compound	case	functional	shortest H–Rh bond length between adsorbate and surface [angstrom]
atomic H adsorbed on Rh(211) precovered with 10.3 B per nm²	1.07 nm² cell	rev-vdW-DF2	1.86